Computed values

DD-PBE0 gives H_i in low-density a-InGaZnO4 (ρ = 5.53 g/cm³) (averaged across sites) (remark: a learned potential made the glass; not checked against measurements; in r2SCAN it would probably ionise first at some sites) a lowest elementary-step migration energy of metal-bound H to another metal, charge -1 of 0.93 eV.

DD-PBE0 on HSE06 geometries predicts that interstitial N in α-quartz SiO2 (space group P3221) (charge -2, spin 1/2, about C1 symmetry, nucleus: O with 2 Si at 1.58 to 1.74 Å, 2.57 Å from the atom with the most spin) (remark: this charge is never the stable one) has an isotropic hyperfine interaction with the oxygen-17 nucleus of 2.30 MHz, an A_dip(¹⁷O) (A∥ = A_iso + 2A_dip) of -1.26 MHz, a ¹⁷O quadrupolar coupling constant CQ of -4.94 MHz and a spin-up minus spin-down electron count in the atom's Voronoi cell of 0.003 electrons.